DFT results

1. WN [Pm-3m], Ar trapped at a vacancy of N, Ar next to 4 W and 8 N: r2SCAN closest Ar-W contact 2.39 Å, closest Ar-N contact 2.82 Å, Ar offset from the closest perfect-lattice N position (a vacancy) 0.09 Å